Calculated properties

formula  symmetry  case  method  remark  IP [eV]
Cd₄ZnSSe₄  R3m  (11-20)-oriented surface, 6.3 Å film  DFT-PBEsol  -  5.68
PbFAt  P4/nmm  free-standing 2D crystal, 2 layers  rSCAN  -  6.22
BiF₃ (bismuth trifluoride)  Cmcm  (110)-oriented surface, 13.7 Å film  HISS+SOC  -  8.93
Ag2HgSiS3Te  Cm  (010) surface, 7.9 Å film  DFT-PBEsol  -  5.82
AgAuCl₄ (silver tetrachloroaurate)  C2/c  free-standing 2D crystal, 2 layers  rVV10  -  6.88
Y₂Ge₃N₄O₃  -  (100) slab, about 8 Å thick (on the ordered crystal's own axes), with As for the outermost N  HSE03  -  5.79
Cu2CdGeS3Se  Cm  (010) surface, 11.7 Å film  hybrid DFT (HSE06)  -  6.28
ordered AlP₀.₅As₀.₅  Pmn2₁  (100)-oriented surface, 7.9 Å film  DFT (r2SCAN)  -  5.94
Hf4ZrS5Se5  Cm  sheet, 1 layer  r2SCAN+D3(BJ)  doubtful  6.10
BaScAgS₂Se  Cmcm  (110)-oriented surface, 7.7 Å film  HISS  -  5.34
CdHgZn₂Te₄  Cm  (010)-oriented surface, 6.6 Å film  PBEsol+D3(BJ)  -  5.39
La₂YScO₆  P2₁/c  (010)-oriented surface, 11.8 Å film  DFT-PBEsol  -  5.41
InAlS₃  Cmc2₁  free-standing 2D crystal, 1 layer  HISS  -  8.00
paratellurite (tellurium dioxide)  -  (100)-oriented surface, 7.3 Å film  DFT-PBEsol  -  5.79
ZnAlAsS  R3m  (11-20) surface, 3.9 Å film  HISS  -  6.64
RbScTe₂  R-3m  (11-20)-oriented surface, 8.5 Å film  HISS  -  4.95
TiCl₂ (titanium dichloride)  -  zirconium-on-titanium substitution in a sheet, 1 in 12  hybrid DFT (HSE06)  -  4.50
La2FePdO6  R-3  (11-20) surface, 11.3 Å film  DFT-PBEsol  not the ground state  4.96
Pb2Sn4S3Se3  P-3m1  (10-10) surface, 10.8 Å film  hybrid DFT (HSE06)  -  4.85
Cs₂SnCl₄Br₂  I4/mmm  (100)-oriented surface, 15.0 Å film  hybrid DFT (HSE06)  -  7.75
Sr₂OsH₆  Fm-3m  (110)-oriented surface, 5.3 Å film  r2SCAN+SOC  -  3.45
Ga4AlSb5  I-4m2  (100) surface, 4.3 Å film  HISS  -  5.51
Mg₂MnGaN₄  Pmn2₁  (010)-oriented surface, 11.4 Å film  HISS  -  5.03
Cs2ReFBr5  I4mm  (100) surface, 7.5 Å film  DFT (r2SCAN)  not the ground state  5.90
Cd₃Hg₂Se₂Te₃  Cm  (010)-oriented surface, 9.0 Å film  HSEsol  -  5.82
Al₂VO₅  Cmcm  (001)-oriented surface, 9.6 Å film  DFT-PBEsol  -  4.97
ordered Mg₀.₂₅Zn₀.₇₅S  Cm  (010)-oriented surface, 9.6 Å film  hybrid DFT (HSE06)  -  6.88
FeMoO₄Cl  P4/nmm  free-standing 2D crystal, 2 layers  HSE03  not the ground state  9.00
LiBaBi  P6₃/mmc  (11-20)-oriented surface, 12.4 Å film  revTPSS  -  3.25
ordered Hg₀.₅Zn₀.₅S  Pna2₁  (010)-oriented surface, 7.9 Å film  hybrid DFT (HSE06)  -  6.59
SnGeSeTe  R3m  (11-20)-oriented surface, 4.2 Å film  HSE06@PBE  -  5.07
ordered Sn₀.₆₂₅Ge₀.₃₇₅O  Pmm2  free-standing 2D crystal, 1 layer  r2SCAN+rVV10  doubtful  4.91